## RbAg₂AsS₄ (space group I-42m)
r2SCAN results
ΔHf: -0.47 eV per atom

## K12Hg2AsTe5 (space group R-3m)
r2SCAN+rVV10 results
ΔHf: -1.00 eV per atom

## AgGaP₂S₆ (space group P2₁)
r2SCAN+rVV10 results
ΔHf: -0.40 eV per atom

## TiO(NO3)2 (space group Cmc21)
r2SCAN+U+rVV10 results
ΔHf: -1.13 eV per atom

## AlW₆N₉ (space group P6₃/mcm)
r2SCAN results
ΔHf: -0.60 eV per atom

## Ag7HgMnGa7O8S8 (space group P1)
r2SCANh results
ΔHf: -1.04 eV per atom

## MgZn3As3 (space group Imm2)
r2SCAN results
ΔHf: -0.29 eV per atom

## NbZnAl2 (space group P4/mmm)
r2SCAN results
ΔHf: -0.34 eV per atom

## Zn₂Ge₂AsP₃ (space group C2)
r2SCAN results
ΔHf: -0.27 eV per atom

## Al₂SiS (space group I-42d)
r2SCAN results
ΔHf: -0.44 eV per atom

## Ca₅Cu₂Ga₂As₄S₂ (space group R-3m)
r2SCAN+rVV10 results
ΔHf: -1.29 eV per atom

## Bi2PdO4 (space group P4/ncc)
HSE06 results
ΔHf: -0.97 eV per atom

## ZnBeAsN₃ (space group Cc)
HSE06 results
ΔHf: -0.30 eV per atom

## Zr₂AlN MAX phase
r2SCAN results
ΔHf: -1.20 eV per atom

## HgZn4Te5 (space group R3m)
r2SCAN+rVV10 results
ΔHf: -0.45 eV per atom

## Nb₈O (space group Fmmm)
r2SCAN results
ΔHf: -0.47 eV per atom

## V₉Hg₂B₁₆ (space group R-3m)
r2SCAN results
ΔHf: -0.68 eV per atom

## LaYAl₄ (space group F-43m)
r2SCAN results
ΔHf: -0.53 eV per atom

## pyroxene-type BiGaO₃
r2SCAN results
ΔHf: -1.69 eV per atom

## UScC₂ (space group R-3m)
r2SCAN results
ΔHf: -0.48 eV per atom

## BaNiO₂ (space group Cmcm)
r2SCAN+rVV10 results
ΔHf: -2.01 eV per atom

## CaHgMo2O8 (space group I-4)
r2SCAN results
ΔHf: -2.15 eV per atom

## SrAu₂F₈ (space group I-4)
r2SCAN+rVV10 results
ΔHf: -2.10 eV per atom

## Ti₃GeSi₅ (space group C2)
r2SCAN results
ΔHf: -0.47 eV per atom

## Na₂Pd₂In (space group P2₁/m), spin polarization neglected
r2SCAN+rVV10 results
ΔHf: -0.29 eV per atom

## MgZnO2 (space group P4/mmm)
r2SCAN results
ΔHf: -2.26 eV per atom

## HfPt₆Sn (space group R-3m)
r2SCAN results
ΔHf: -0.78 eV per atom

## Ba5Si4O8Cl10 (space group P-3m1)
r2SCAN results
ΔHf: -2.95 eV per atom

## InAl₂N₃ (space group P6₁)
r2SCAN results
ΔHf: -1.09 eV per atom

## chalcopyrite ZnSnAs2 (space group I-42d)
r2SCAN results
ΔHf: -0.26 eV per atom
observed: formation enthalpy = -58.6 kJ/mol

## Ti₂AgC (space group P6₃/mmc)
r2SCAN results
ΔHf: -0.52 eV per atom

## K₃YRh₂Te₆ (space group C2/m)
r2SCAN+rVV10 results
ΔHf: -0.95 eV per atom